AlGa2In3P2As4 [P1] by r2SCAN meta-GGA → calculated band gap 1.10 eV